{"formula": "SiH3SiH2SiH2 adsorbed on Si-terminated C54-TiSi2(111) precovered with 4.4 CH3CH(CH3)O per nm²", "case": "1.36 nm² cell", "xc": "rev-vdW-DF2", "remark": "the surface itself rearranges; the layer rearranges into a higher form than its reference, and a lower one may exist; the layer has a lower arrangement that the search missed; the search may have missed a lower arrangement of the layer", "shortest bond between an Si atom of the adsorbate and an Si atom of the surface [Å]": 2.39, "r_max(Si–H), adsorbate-internal bonds [Å]": 1.50, "longest Si-Si bond length in the adsorbate [Å]": 2.38}